Computed values

V_O in amorphous In-Zn-O (In:Zn = 1:2 at. ratio) by HSE06 (relaxed in HSE06) (remark: a learned potential made the glass; not checked against measurements; the RPA puts such levels lower in energy; some of its traps are shallow in r2SCAN, and may ionise in a larger cell) => standard deviation over samples of the +2/0 transition level, between each charge's most stable site 0.11 eV
interstitial hydrogen in amorphous indium tungsten oxide (In:W = 14:1) by HISS (remark: a learned potential made the glass; not checked against measurements; single trapped electrons weren't searched, and may be lower in hybrids; some of its traps are shallow in r2SCAN, and may ionise in a larger cell) => standard deviation over samples of the +1/-1 transition level, between each charge's most stable site 0.19 eV